First-principles data

GGA-PBEsol gives Zn3HgCd4Te8 (C2) a mean nearest-neighbour (NN) distance of zinc for a coordination number of 4 of 2.641 Å and a mean nearest-neighbour (NN) distance of mercury for a coordination number of 4 of 2.797 Å.
r²SCAN gives Cd2Hg2MgZnTe6 (C2, #5) a mean nearest-neighbour (NN) distance of zinc for a coordination number of 4 of 2.668 Å and a mean nearest-neighbour (NN) distance of magnesium for a coordination number of 4 of 2.804 Å.
r²SCAN predicts that Mg2Cd2ZnHgO6 (Cm, #8) has a mean nearest-neighbour (NN) distance of zinc for a coordination number of 4 of 1.998 Å and a mean nearest-neighbour (NN) distance of mercury for a coordination number of 4 of 2.267 Å.
GGA-PBEsol predicts that Mg3CdMnZnO6 (Cm, #8) has a mean nearest-neighbour (NN) distance of zinc for a coordination number of 4 of 1.991 Å and a mean nearest-neighbour (NN) distance of manganese for a coordination number of 4 of 2.037 Å.
r²SCAN gives Mg2ZnCd3O6 (Cm) a mean nearest-neighbour (NN) distance of zinc for a coordination number of 4 of 1.982 Å and a mean nearest-neighbour (NN) distance of cadmium for a coordination number of 4 of 2.199 Å.
GGA-PBEsol predicts that MgZn3CdO5 (Cm) has a mean nearest-neighbour (NN) distance of zinc for a coordination number of 4 of 1.981 Å and a mean nearest-neighbour (NN) distance of cadmium for a coordination number of 4 of 2.186 Å.